Calculated properties

## ordered Hf0.25Ti0.75O2 [P2/c]
hybrid DFT (HSE06) results
net spin moment: 0.00 μB/atom

## CaSnTe2 [Fd-3m], (100) surface
r2SCAN+rVV10 results
γ_surf: 0.37 J/m²